First-principles data

When the reaction Mo(C6H6)2 → C12H11Mo* + H* (by C-H scission) at a full inhibitor layer of acetic acid (bound by AcOH → C2H3O* + O* + ½ H2; 3.9 per nm²), less one molecule per cell, on bare Mo(110) slab (1.54 nm² supercell) is calculated with optB88-vdW//r2SCAN+rVV10 (remark: not checked against measurements; a spectator ligand has slipped on or left its metal; a structure isn't fully relaxed; the inhibitors move aside, over an unknown barrier), the final-state energy with products adsorbed, relative to reactants at infinite separation is -1.61 eV.
We ran rev-vdW-DF2//r2SCAN+rVV10 on the reaction Hf(NMe2)4 → C8H23HfN4* + H* (by C-H scission; Hf(NMe2)4 = tetrakis(dimethylamido)hafnium) at a full inhibitor layer of diethyl sulfide (bound by Et2S → C2H5S* + C2H5*; 2.5 per nm²), less one molecule per cell, on bare Ru(0001) slab (1.57 nm² supercell) (remark: not checked against measurements; no path to this product was searched; the inhibitors move aside, over an unknown barrier) and found that its final-state energy with products adsorbed, relative to reactants at infinite separation is -1.40 eV.